DFT results

1. β-gallium(III) oxide in C2/m, substitutional Ti impurity at the Ga site, charge 0, spin 1/2, on the Ga site with 6 O at a mean 2.00 Å, about Cs symmetry, nucleus: Ga with 4 O at 1.82 to 1.86 Å, 3.32 Å from the atom with the most spin, mean of 2 alike: HSE (remark: rough, as it's sensitive to the k-mesh; the isotropic part lacks core polarization) A_iso(⁶⁹Ga) 42.7 MHz, dipolar hyperfine coupling T(⁶⁹Ga) (A∥ = A_iso + 2T) 1.36 MHz
2. gallium nitride, substitutional Pb impurity at the Ga site, charge 0, spin 1/2, about C3v symmetry, nucleus: Ga with 4 N at 1.95 to 1.96 Å, 2.92 Å from the atom with the most spin: HSE (remark: the isotropic part lacks core polarization) A_iso(⁶⁹Ga) -7.15 MHz, dipolar hyperfine coupling T(⁶⁹Ga) (A∥ = A_iso + 2T) 0.48 MHz